Computed values

Q: What does scalar-relativistic LDA give for an isolated pair of neutral Ne and Nb atoms (lowest electronic state found, head-on collision, by centre-of-mass energy) (remark: not checked against measurements)?
A: The distance of closest approach (at 1000 eV) is 0.4694 Å and the distance of closest approach (at 3000 eV) is 0.3069 Å.

Task: estimate the r2SCAN on HSE06 geometries result for Cr at the In position in bixbyite diindium trioxide (Ia$\bar{3}$, no. 206) (charge +1, spin 1, on the In site with 6 O at a mean 2.19 Å, about C2 symmetry, nucleus: O with 1 Cr at 1.91 Å and 3 In at 2.26 to 2.32 Å, 1.91 Å from the atom with the most spin, mean of 2 alike).
Answer: quadrupole coupling eQVzz/h of ¹⁷O -4.06 MHz and net spin on the atom (in its Voronoi cell) -0.025 electrons

Task: estimate the transition-state theory on optB88-vdW//r2SCAN+rVV10 result for the reaction [C5H7O2]* + HfCl4 → Cl* + [C5H7O2]HfCl3* at a full inhibitor layer of acetylacetone (enol) (bound by Hacac + OH* → C5H7O2* + H2O; 3.1 per nm²), less one molecule per cell, on a-Ta$_{2}$O$_{5}$ with a surface OH coverage of 4.7 per nm² (1.27 nm² slab cell, gas phase at 10 Pa) (remark: not checked against measurements; a higher saddle may lie on the way; from a constrained structure, not a true saddle; one patch of a glass that a learned potential made; the slab has a lower form; with estimated vibrations).
Answer: log10 of the rate constant of the reaction from the adsorbed state in s⁻¹ (250 °C) -3.1

Task: estimate the ωB97M-V//ωB97X-D3(BJ) result for gaseous Al(SiMe3)Cl (name: chloro(trimethylsilyl)aluminium).
Answer: Al 3p share of the orbital emptied by vertical ionization 40 %, Al 3s share of the orbital emptied by vertical ionization 19 %, Si 3p share of the orbital emptied by vertical ionization 14 %, Cl 3p share of the orbital emptied by vertical ionization 7 %, C 2p share of the orbital emptied by vertical ionization 5 % and share of the orbital emptied by vertical ionization that lies outside the free atoms' occupied shells 8 %

Task: estimate the PBE0-D3(BJ)/SMD//B3LYP-D4 result for the reaction HF + SiH(SiH$_{3}$)$_{2}$(OSiH$_{3}$) → SiF(SiH$_{3}$)$_{2}$(OSiH$_{3}$) + H$_{2}$ in aqueous solution (non-ionized species at 1 mol·L⁻¹ in pure water, solvent not modeled explicitly) (remark: checked against only a few measurements; the continuum hydrates HF too weakly).
Answer: Gibbs energy of reaction at 25 °C -94.9 kJ/mol

Task: estimate the r2SCAN+rVV10 result for an N atom (in C8H25MoN4; bonded to 2 C and Mo; one of 2 alike) of reacted Mo(NMe2)4 (turned into C8H25MoN4 (with H from the slab, on O)) on amorphous Al$_{2}$O$_{3}$ surface at a coverage of 7.2 OH per nm² (adsorption density 0.90 nm⁻²) (remark: one small patch, and a learned potential made the glass; the surface is metastable, as it has a lower form; other products may be lower).
Answer: shortest bond length N-C 1.45 Å, longest bond length N-C 1.46 Å, bond length N-Mo 1.94 Å and height above the adsorbate-free surface's top heavy atom 2.6 Å

Q: What does r2SCAN ΔSCF on r2SCAN+rVV10 geometries give for a C atom (in C8H21HfN2O2; bonded to 3 H and C; one of 2 alike) of the adsorbed product of the step O-Hf(NEtMe)3* + glycol → O-Hf(NEtMe)2(OCH2CH2OH)* + HNEtMe (earlier: Hf(NEtMe)4 binds at O-H and loses NEtMe as HNEtMe) on α-cristobalite SiO$_{2}$(101) surface with 4.9 single silanol groups per nm² (adsorption density 0.61 nm⁻²) (remark: its lab check passed, but had no case like this; the product may have lower forms)?
A: The core-level C 1s binding energy (from the vacuum level of the adsorbate-free surface, calibrated to one measured line) is 289.90 eV.

Task: estimate the transition-state theory on r2SCAN+rVV10 result for the reaction [C2H5O]* + Ru(EtCp)2 → EtCp* + [C2H5O]Ru(EtCp) (Ru(EtCp)2 = bis(ethylcyclopentadienyl)ruthenium) at a full inhibitor layer of ethanol (bound by EtOH → C2H5O* + ½ H2; 5.7 per nm²), less one molecule per cell, on bare ruthenium(0001) (1.57 nm² slab cell, gas phase at 10 Pa) (remark: not checked against measurements; from a constrained structure, not a true saddle; with estimated vibrations).
Answer: log10 of the prefactor of the reaction from the adsorbed state in s⁻¹ (250 °C) 12.8 and log10 of the rate constant of the reaction from the adsorbed state in s⁻¹ (250 °C) -13.1